DFT results

GAM run on ordered In0.2Ga0.8Sb0.4P0.6 [Cm, No. 8] finished: energy of mixing from InGa4Sb5 and InGa4P5 in the Imm2 structure = 63.28 meV/atom